With DFT-r2SCAN, we obtain for C diffusion along the bcc W Σ5[001](310) STGB (remark: this method missed its lab check) a substitutional C energy relative to the most stable C site there of 2.70 eV and a relative energy of interstitial C, referenced to the most stable C state there of 0.00 eV.
With RPBE, we obtain for diffusion of C along the Ru(0001)–TiN(111) coincidence boundary, TiN being Ti-terminated (periodic interface cell with 16:13 surface cells, 13.9° between the lattices, TiN strain 0.3% × 0.3%) (remark: the same calculation in r2SCAN missed its lab check; an idealized interface) a substitutional C energy relative to the most stable C site there of 1.62 eV and a relative energy of interstitial C, referenced to the most stable C state there of 0.00 eV.